formula  space group  system  theory  remark  result  experiment
3R-NbS2  R3m  -  optPBE-vdW  -  atomic volume 20 Å^3/atom  -
LiYF4  I41/a  (001) surface, 13.3 Å film  DFT-PBEsol  -  E_vac − E_VBM 8.8 eV  -
Pt2Cu4Al9  R3, no. 146  neutral Al vacancy defect (site 4 of 5), 30-atom cell  DFT-r2SCAN  -  mean outward relaxation of the nearest neighbours around the defect -0.040 angstrom; maximum host-atom displacement 0.138 angstrom  -
ramsdellite TiO2  Pnma  Se substituting for Ti, 1 in 8  DFT-HSE06  -  substitution energy 8.4 eV  -
InPO4  I-4  (100) surface, 5.2 Å film  DFT-HSE06  -  calculated band gap 4.8 eV  bulk InPO4 (orthorhombic, Cmcm): band gap = 4.5 eV
LaPbO2Cl  P21/m, no. 11  (001) surface, 15.8 Å film  SCAN  doubtful: it includes the strain energy of another functional's geometry  surface energy γ 0.5 J m-2  -
NiAl12  Im-3, no. 204  neutral Al on the Ni site, 52-atom cell  DFT (LDA)  -  density of states N(E) averaged over approximately E_F ± 0.4 eV 0.377 states/eV per atom  -
ScAgZn2  Fm-3m, no. 225  substitutional Hf impurity at the Sc site, 1 in 8  MACE-MPA-0 (machine-learned potential)  -  substitution energy 0.7 eV  -
Mg2Ir2Al  Immm, no. 71  (100) surface, 5.8 Å film  DFT-r2SCAN  -  avg. NN distance r_NN 2.554 angstrom; separation of the film's two opposite outermost atomic planes 3.893 angstrom; minimum distance between any two atoms 2.429 angstrom  -
W4Mo3CrC8  Amm2, no. 38  -  MN15-L  -  density of states N(E) averaged over approximately E_F ± 0.4 eV 0.200 states/eV per atom  -
Hg2Zn3Te5  Cm, no. 8  neutral interstitial Te, 30-atom cell  EV93  -  calculated largest energy gap near the Fermi level 0.403 eV; calculated HOMO-LUMO gap 0.403 eV  -
HfPt2SSe5  P3m1, no. 156  substitutional P impurity at the Se site (site 5 of 5), 1 in 20  optB88-vdW  doubtful: it includes the strain energy of another functional's geometry  substitution energy 1.5 eV  -
Zr6C2O  Pnnm, no. 58  (010) surface, 11.3 Å film  DFT-HSE06  -  density of states N(E) averaged over approximately E_F ± 0.2 eV 0.543 states/eV per atom  -
NiAu2Zn3  P4/mmm  (101) surface, 8.6 Å film  r²SCAN+rVV10  -  density of states N(E) averaged over approximately E_F ± 0.2 eV 0.291 states/eV per atom  -
SrNi2Ga2  Fddd, no. 70  (010) surface, 7.8 Å film  DFT-PBEsol  -  density of states N(E) averaged over approximately E_F ± 0.2 eV 0.593 states/eV per atom  -
PtPd5GeSi2  Amm2, no. 38  (010) surface, 16.7 Å film  DFT-HSE06  -  work function Φ 4.6 eV  -
ReSTe  P-1, no. 2  two-dimensional structure, 1 layer  PET-MAD-S 1.6+D3(BJ) (machine-learned potential)  -  E_form -0.4 eV/atom  -
CdGa2Se2Te2  C2, no. 5  -  M06-SX  -  calculated largest energy gap near the Fermi level 2.147 eV; calculated HOMO-LUMO gap 2.147 eV  -
CoPdSi4  R-3m, no. 166  -  optB88-vdW  -  density of states N(E) averaged over approximately E_F ± 0.2 eV 0.182 states/eV per atom  -
TaTiSi  P4/mbm, no. 127  -  AM05  -  density of states N(E) averaged over approximately E_F ± 0.4 eV 0.614 states/eV per atom  -
Ga2AsBi  I-42d, no. 122  (110) surface, 14.9 Å film  DFT-HSE06  -  electron affinity 3.9 eV  -
BaMg4Ge3  P4/mmm, no. 123  neutral Ge vacancy defect (8-fold site), 32-atom cell  DFT-r2SCAN  -  density of states N(E) averaged over approximately E_F ± 0.4 eV 0.215 states/eV per atom  -
Sc2Rh5CuB2  P4/mbm, no. 127  substitutional Ga impurity at the B site, 1 in 8  rev-vdW-DF2  -  density of states N(E) averaged over approximately E_F ± 0.4 eV 0.508 states/eV per atom  -
Ga4AlP3Sb2  Cm, no. 8  (010) surface, 8.1 Å film  DFT-PBEsol  -  surface energy γ 0.7 J m-2  -